First-principles data

Task: estimate the scalar-relativistic Hartree-Fock result for the isolated neutral Os–Ir diatomic system (state: lowest found, energy reference: free atoms) (remark: not checked against measurements; lacks spin-orbit coupling, which matters here).
Answer: interaction potential at an internuclear distance of 1.8 Å 6.721 eV and interaction potential at an internuclear distance of 2 Å 2.188 eV

Q: What does scalar-relativistic CCSD(T) give for the isolated neutral Ta–Pb diatomic system (state: lowest found, energy reference: free atoms) (remark: not checked against measurements; lacks spin-orbit coupling, which matters here)?
A: The interaction potential at an internuclear distance of 1.2 Å is 144.7 eV, the interaction potential at an internuclear distance of 1.3 Å is 95.79 eV, the interaction potential at an internuclear distance of 1.4 Å is 63.64 eV, the interaction potential at an internuclear distance of 1.5 Å is 42.27 eV, the interaction potential at an internuclear distance of 1.8 Å is 11.19 eV and the interaction potential at an internuclear distance of 2 Å is 3.370 eV.

Task: estimate the scalar-relativistic PBE0 result for an isolated pair of neutral Hf and Hg atoms (lowest electronic state found, relative to the separate atoms) (remark: not checked against measurements).
Answer: interaction potential at an internuclear distance of 1 Å 314.1 eV

Q: What does scalar-relativistic CCSD(T) give for the isolated neutral Os–Tl diatomic system (state: lowest found, energy reference: free atoms) (remark: not checked against measurements; lacks spin-orbit coupling, which matters here; less sure, as one determinant describes the pair poorly)?
A: The interaction potential at an internuclear distance of 1.6 Å is 27.40 eV, the interaction potential at an internuclear distance of 1.8 Å is 11.03 eV and the interaction potential at an internuclear distance of 2.2 Å is -0.054 eV.

Q: What does scalar-relativistic CCSD(T) give for the isolated neutral Lu–Pb diatomic system (state: lowest found, energy reference: free atoms) (remark: not checked against measurements)?
A: The interaction potential at an internuclear distance of 1 Å is 330.2 eV and the interaction potential at an internuclear distance of 1.1 Å is 212.3 eV.

Q: What does scalar-relativistic r2SCAN give for an isolated pair of neutral Hf and Tl atoms (lowest electronic state found, relative to the separate atoms) (remark: not checked against measurements)?
A: The interaction potential at an internuclear distance of 0.45 Å is 7706.7 eV, the interaction potential at an internuclear distance of 0.5 Å is 5402.8 eV, the interaction potential at an internuclear distance of 0.6 Å is 2755.8 eV, the interaction potential at an internuclear distance of 0.7 Å is 1522.1 eV, the interaction potential at an internuclear distance of 0.8 Å is 879.4 eV and the interaction potential at an internuclear distance of 0.9 Å is 526.2 eV.